Cs2NbSeCl5 in No. 107, Te_Se, substituted fraction x = 1/4
functional: PBEsol
substitution energy: 0.88 eV

Pb2SnS3, (100)-oriented slab, thickness ≈ 8 Å, indexed as {110} in the underlying cubic cell
functional: HISS+SOC
IP: 5.09 eV